Crystal, System, Method, Remark, Result
adsorbed SiCl₄ on Ni–Si-terminated NiSi(010) (lattice constants ordered b < a < c), -, rev-vdW-DF2, -, longest chlorine-silicon bond length in the adsorbate 2.04 angstrom
H₃PO₄-facilitated splitting of the Si–N linkage of Si(NHSiH₃)F₂-NHSiH₃ (a molecular model of silicon nitride) by water in aqueous media, "associative attack at 1 molar etchant, with 3 more water molecules included explicitly", LC-ωPBE-D3(BJ)/SMD//B3LYP-D4, this method missed its lab check; ωB97M-V's Si-N barriers are far below those from measured etch rates, Gibbs free energy barrier at 25 °C (largest rise from the reactants or any preceding minimum) 69.7 kJ mol⁻¹; per-bond log10 TST rate (rate in s⁻¹) for 1 M etchant at T = 25 °C 0.6